Simulation summary

When monoclinic CsCu2K3P2 (Pm) is calculated with r2SCAN+rVV10, the nearest neighbours (Cu–P) is 2.22 Å, the nearest neighbours (K–P) is 3.32 Å, the nearest neighbours (K–Cu) is 3.39 Å and the nearest neighbours (Cs–K) is 3.43 Å.
When C5H10Cl4N3O2P3 (P-1) is calculated with r2SCAN+rVV10, the nearest neighbours (C–H) is 1.09 Å, the nearest neighbours (C–O) is 1.46 Å, the nearest neighbours (C–C) is 1.52 Å, the nearest neighbours (P–N) is 1.57 Å, the nearest neighbours (P–O) is 1.57 Å and the nearest neighbours (P–Cl) is 2.00 Å.
When Ta2VRh5 (Pbam) is calculated with DFT-r2SCAN, the nearest neighbours (V–Rh) is 2.63 Å and the nearest neighbours (Ta–Rh) is 2.68 Å.
When tetragonal Ag2Se4W (I-42m) is calculated with r2SCAN+rVV10, the nearest neighbours (W–Se) is 2.37 Å and the nearest neighbours (Ag–Se) is 2.60 Å.
We ran DFT-r2SCAN on Ta5GeB2 (I4/mcm) and found that its nearest neighbours (B–B) is 2.11 Å, its nearest neighbours (Ta–B) is 2.41 Å and its nearest neighbours (Ta–Ge) is 2.67 Å.
We ran r2SCAN+rVV10 on BaInAs (P3m1) and found that its nearest neighbours (In–As) is 2.84 Å and its nearest neighbours (Ba–As) is 3.25 Å.
We ran DFT-r2SCAN on hexagonal Sc2Se (P63/mmc) and found that its nearest neighbours (Sc–Se) is 2.74 Å.
When tetragonal CuFeGe4 (I4/mcm) is calculated with DFT-r2SCAN, the nearest neighbours (Fe–Ge) is 2.51 Å and the nearest neighbours (Fe–Cu) is 2.53 Å.